We ran PET-OMat-S (machine-learned potential) on Rh2ZnAuBi8 [I4/mmm] and found that its elastic constant C44 is 6.60 GPa, its ν_VRH is 0.402, its polycrystalline longitudinal sound velocity is 2.695 km/s, its isotropic aggregate V_S is 1.089 km/s and its Debye temperature from elastic wave velocities is 121.8 K.